{"compound": "C14H10", "space_group": "P21", "method": "r2SCAN+rVV10", "hole mass (along b) [m_e]": 2.0, "hole mass (at 2° from a) [m_e]": 2.1, "hole mass (at 2° from the normal to the ab plane) [m_e]": 5.7}
{"compound": "BaLa2Te4", "space_group": "Pnma", "method": "r2SCAN+rVV10", "hole mass (along a) [m_e]": 0.39, "hole mass (along b) [m_e]": 1.0, "hole mass (along c) [m_e]": 1.3}
{"compound": "Ba2Ho(BO3)2Cl", "space_group": "P21/m", "method": "DFT (r2SCAN)", "hole mass (along b) [m_e]": 2.1, "hole mass (at 22° from [10−1]) [m_e]": 3.0, "hole mass (at 9° from [101]) [m_e]": 14}
{"compound": "Br2 Ca2 O5 Ti2", "space_group": "I4/mmm", "method": "r2SCAN+rVV10", "hole mass (in the ab plane) [m_e]": 1.1}
{"compound": "In1 Mg1 Se3 Y1", "space_group": "Cmcm", "method": "r2SCAN+rVV10", "hole mass (along a) [m_e]": 0.65, "hole mass (along c) [m_e]": 0.86, "hole mass (along b) [m_e]": 1.4}
{"compound": "Ni1 O9 P2 Ti1 Zn1", "space_group": "Pnma", "method": "r2SCAN+U", "hole mass (along b) [m_e]": 1.5, "hole mass (along c) [m_e]": 18}
{"compound": "Rb2 S6 Sc2 U1", "space_group": "C2/m", "method": "r2SCAN+rVV10", "hole mass (along b) [m_e]": 14, "hole mass (along a) [m_e]": 19}
{"compound": "2H-MoTe₂", "space_group": "P6₃/mmc", "method": "r2SCAN+rVV10", "hole mass (in the ab plane) [m_e]": 1.2, "hole mass (along c) [m_e]": 1.9}